Calculated properties

Calculations on Ca on c-BN(001) with r²SCAN yield a γ_int of 1.31 J/m². With r²SCAN, we obtain for Er5Ga3 on c-BN(110) a γ_int of 2.49 J/m². Calculations on lanthanum monosilicide deposited on 3C-SiC(110) with r²SCAN yield a γ_int of 1.98 J/m². With r²SCAN, we obtain for Ti3Cu4 deposited on diamond(110) a γ_int of 2.37 J/m². Calculations on ScSn2 deposited on 3C-SiC(110) with r²SCAN yield a γ_int of 1.95 J/m². Calculations on Zr5Si3 deposited on 3C-SiC(110) with r²SCAN yield a γ_int of 2.08 J/m². With r²SCAN, we obtain for titanium monosilicide deposited on silicon(100), with interfacial Ba a γ_int of 1.43 J/m². With r²SCAN, we obtain for TiPt8 deposited on SiGe(110) a γ_int of -1.71 J/m². With r²SCAN, we obtain for platinum dialuminide deposited on H-terminated diamond(111) a γ_int of 0.27 J/m². Calculations on Lu5Si3 deposited on silicon(100), with interfacial Ca with r²SCAN yield a γ_int of 0.74 J/m². With r²SCAN, we obtain for yttrium dodecaboride deposited on AlGaN2(0001) a γ_int of 0.07 J/m². With r²SCAN, we obtain for ErSi on 6H-SiC(000-1) a γ_int of 2.02 J/m².